When a surface Ni atom (bonded to 6 Al and 4 Ni, and to C of the adsorbate; level with the adsorbate-free surface's top heavy atom; one of 2 alike) beside intact adsorbed Mo(CO)6 on clean NiAl(110) slab (at a coverage of 1.08/nm²) is calculated with r2SCAN+rVV10 (remark: at best metastable, as a reacted form is lower), the shortest bond length Ni-Al is 2.47 Å, the longest bond length Ni-Al is 2.57 Å, the shortest bond length Ni-Ni is 2.84 Å, the longest bond length Ni-Ni is 3.05 Å and the bond length Ni-C (to the adsorbate) is 1.81 Å.